compound; space group; case; method; remark; result
RuI3; P6_3/mcm, no. 193; Co-on-Ru substitution, 1/6 substitution; r2SCAN+rVV10; doubtful: the cells may be in different spin or electronic states, so their differences needn't come from the stated change; density of states within about 0.4 eV of the Fermi level 0.580 states/eV per atom
Au2CuGa2; Fmm2; -; r2SCAN+SOC; -; density of states within about 0.4 eV of the Fermi level 0.292 states/eV per atom
Ti4SiC2Sb; P-6m2, no. 187; neutral Sb-on-Ti antisite (site 1 of 2), simulation box of 32 atoms; HSE06; -; density of states within about 0.4 eV of the Fermi level 0.398 states/eV per atom
Au4In4Bi3Sb; Cm, no. 8; -; r2SCAN; -; density of states within about 0.4 eV of the Fermi level 0.396 states/eV per atom
ErH3; P-3c1, no. 165; -; MS-B86bl; -; "density of states within about 0.4 eV of the Fermi level 0.800 states/eV per atom; spin polarisation near the Fermi level -97.53 %; largest spin moment on one atom 2.855 μB"
Au3Al; Fmmm, no. 69; -; PBEsol; doubtful: it relaxed to a cell whose proportions differ from the given one's by over 8%; density of states within about 0.4 eV of the Fermi level 0.277 states/eV per atom
WMoRu3Co3; P-6m2; Fe substituting for Ru, 1 in 9; r2SCAN; -; density of states within about 0.4 eV of the Fermi level 0.838 states/eV per atom
Pt4SSe7; P3m1, no. 156; neutral Se monovacancy (site 4 of 7), simulation box of 36 atoms; rVV10; -; density of states within about 0.4 eV of the Fermi level 0.301 states/eV per atom
AuCu7Sn8; P-3m1; neutral Sn vacancy (site 2 of 4), 48-atom cell; r2SCAN; -; density of states within about 0.4 eV of the Fermi level 0.326 states/eV per atom
MgNi; P6_3/mmc, no. 194; neutral Ni monovacancy, simulation box of 36 atoms; HISS; -; density of states within about 0.4 eV of the Fermi level 0.399 states/eV per atom
HfZr4TiN6; P3m1, no. 156; neutral N monovacancy (site 6 of 6), simulation box of 36 atoms; HISS+SOC; -; density of states within about 0.4 eV of the Fermi level 0.287 states/eV per atom
Nb6VPt; I4/mmm, no. 139; neutral vanadium monovacancy, simulation box of 32 atoms; HSE06; -; density of states within about 0.4 eV of the Fermi level 0.721 states/eV per atom